Calculated properties

Q: What does r2SCAN give for Al4Zr2C5 in #166 ((0001) biaxial strain, ε = -1.5%)?
A: The computed band gap is 0.00 eV.

Task: estimate the PBEsol result for TiPdGe in #189 (-3% (0001) biaxial strain, out-of-plane dimension fixed).
Answer: computed band gap 0.00 eV

Q: What does PBE0 give for spinel Ni2GeO4 (collinear AFM, moments changing sign from one (001) plane to the next)?
A: The computed band gap is 4.38 eV.

Task: estimate the HSE06@PBE result for Sn7ZnO8 in #25 ((001) biaxial strain, ε = -0.5%).
Answer: computed band gap 1.13 eV

Q: What does PBEsol give for PbZnS2 in #187?
A: The computed band gap is 0.43 eV.

Q: What does LDA give for Sn3N4 in #220?
A: The computed band gap is 0.32 eV.
Measurements on Sn3N4 (γ, spinel, Fd-3m) find a band gap of 1.6 eV (direct, approximate).

Task: estimate the r2SCAN result for SiC in #166.
Answer: computed band gap 0.53 eV
In experiments on SiC (6H, P63mc), the band gap is 3.0 eV (300 K, indirect).

Q: What does PBE give for Nb2MnCoSb2 in #160?
A: The computed band gap is 0.30 eV.

Q: What does LDA give for a sheet of GeSe?
A: The computed band gap is 0.83 eV.

Task: estimate the HSE06 result for ZrVSe4 in #7 ((001) biaxial strain, ε = -3.6%).
Answer: computed band gap 0.00 eV

Task: estimate the LDA result for In6PAs5 in #8 ((100) biaxial strain, ε = -3%).
Answer: computed band gap 0.00 eV

Task: estimate the PBEsol result for HfSnS4 in #164 (external pressure of 2 GPa).
Answer: computed band gap 0.55 eV

Q: What does GW (G0W0@PBE) give for GaSb?
A: The computed band gap is 1.02 eV.
As measured, it has a band gap of 0.67 eV (direct).

Q: What does PBE give for CoNi3Si8 in Pmmm (at 10 GPa)?
A: The computed band gap is 0.00 eV.

Q: What does PBE+D3(BJ) give for AlPS2Te2 in #5?
A: The computed band gap is 0.48 eV.

Task: estimate the GW (G0W0@PBEsol) result for wurtzite BAs in P63mc.
Answer: computed band gap 1.69 eV
In the lab, BAs (zincblende, F-43m) shows a band gap of 1.82 eV.